First-principles data

[r2SCAN+rVV10] cubic Nb3Pt (100) grown on hexagonal YB2 (10-11): work of separation W_sep = 3.50 J/m^2, minimum interfacial distance = 2.11 Å, interfacial contact potential = 1.13 eV
[r2SCAN+rVV10] Fd-3m Ti2C(111) on Fm-3m CaF2(111): minimum interfacial distance = 2.11 Å, dipole-induced potential shift at the interface = 3.09 eV
[r2SCAN+rVV10] tetragonal CsAuCl3 (001) grown on SiO2 (001) [P41212]: minimum interfacial distance = 2.01 Å
[r2SCAN+rVV10 with HSE06 band edges] cubic GaN (110) on C-type Dy2O3 (110) (remark: 4f levels left out): valence band lineup (film measured from the substrate) = 1.55 eV, conduction band lineup (film measured from the substrate) = -0.93 eV